LaPdPtGa2 [P4/nmm] / r2SCAN / ρ 9.84 g cm⁻³ / energy above the convex hull of competing phases -15 meV per atom / cohesion energy 4.88 eV atom⁻¹ / density of states at the Fermi level 0.60 per eV per atom
GeTe2 [I-42d] / rev-vdW-DF2 / ρ 5.52 g cm⁻³ / energy above the convex hull of competing phases 99 meV per atom / density of states at the Fermi level 0.11 per eV per atom
D022-TiGa3 / r2SCAN / ρ 6.91 g cm⁻³ / energy above the convex hull of competing phases -35 meV per atom / cohesion energy 3.70 eV atom⁻¹ / density of states at the Fermi level 0.33 per eV per atom
AcB6 [Pm-3m] / r2SCAN / ρ 6.53 g cm⁻³ / energy above the convex hull of competing phases -264 meV per atom / cohesion energy 6.42 eV atom⁻¹ / density of states at the Fermi level 0.10 per eV per atom
NiSeO3 [Pnma] / r2SCAN+U+rVV10 / ρ 5.67 g cm⁻³
NiAlW2O8 [P1] / r2SCAN+U / ρ 7.79 g cm⁻³ / energy above the convex hull of competing phases 48 meV per atom
CuBSeS [I212121] / r2SCAN / ρ 4.99 g cm⁻³ / energy above the convex hull of competing phases 37 meV per atom / cohesion energy 4.20 eV atom⁻¹
La3ThH8 [Pm-3m] / r2SCAN / ρ 6.17 g cm⁻³ / energy above the convex hull of competing phases -3 meV per atom / cohesion energy 3.74 eV atom⁻¹ / density of states at the Fermi level 0.27 per eV per atom
MnCo3Ge2 [P-3m1] / r2SCAN / ρ 8.91 g cm⁻³ / energy above the convex hull of competing phases 30 meV per atom / cohesion energy 4.37 eV atom⁻¹ / density of states at the Fermi level 0.28 per eV per atom
ErCuIn [P-62m] / r2SCAN / ρ 9.42 g cm⁻³ / energy above the convex hull of competing phases -40 meV per atom / density of states at the Fermi level 0.35 per eV per atom
Zr2Ti2N3 [R-3m] / r2SCAN / ρ 6.17 g cm⁻³ / energy above the convex hull of competing phases 63 meV per atom / cohesion energy 6.71 eV atom⁻¹ / density of states at the Fermi level 0.40 per eV per atom
MnFe2Co3 [P4/mmm] / r2SCAN / ρ 8.27 g cm⁻³ / energy above the convex hull of competing phases 2 meV per atom / cohesion energy 4.67 eV atom⁻¹ / density of states at the Fermi level 0.14 per eV per atom